Calculated properties

Task: estimate the DFT-HSE06 result for Sc3Ga5N8 in I-4m2, tetragonal.
Answer: median energy of the optical transitions 7.783 eV and energy of mixing from ScN and GaN in the F-43m structure 82.75 meV/atom

Q: What does DFT (LDA) give for S substituting for O (site 1 of 2) in YGe2TaO8 in I-4m2 (12.5% S)?
A: The median energy of the optical transitions is 7.209 eV.

Q: What does DSH give for Ag2CuVTe4 in P-42m, tetragonal?
A: The median energy of the optical transitions is 4.602 eV.

Task: estimate the HSE06+D3(BJ) result for Sn3SiS4Te4 in P1, triclinic.
Answer: median energy of the optical transitions 5.247 eV

Q: What does mBJ give for Cu2HgSiSe2Te2 in Aem2, orthorhombic?
A: The median energy of the optical transitions is 3.709 eV.

Task: estimate the r²SCAN+D3(BJ) result for VS2H in R3m, rhombohedral.
Answer: median energy of the optical transitions 3.820 eV

Q: What does DFT-HSE06 give for LiCu3TiTe4 in P-43m, cubic?
A: The median energy of the optical transitions is 4.681 eV.

Task: estimate the DFT-r2SCAN result for Li5ReN4 in Pmmn, orthorhombic.
Answer: median energy of the optical transitions 6.486 eV